Computed values

[HSEsol] rhombohedral CaF3Tl [R3c, #161]: calculated Eg (direct) = 5.50 eV, mass density = 5.81 g/cm3, decomposition energy ΔEd (compound minus competing phases) = 39 meV/atom
[r2SCAN+rVV10] TaAu2 [P6/mmm], (10-12) surface: surface energy = 2.10 J/m2
[r2SCAN] tetragonal Nb8O7Tc4V2 [P4/mmm, #123]: mass density = 8.24 g/cm3, decomposition energy ΔEd (compound minus competing phases) = 57 meV/atom, cohesive energy of the solid = 6.62 eV/atom, DOS(EF) = 0.41 per eV per atom
[DD-RSH-CAM with spin-orbit coupling] monoclinic Al2As5CuSi2 [C2, #5]: calculated electronic band gap = 0.96 eV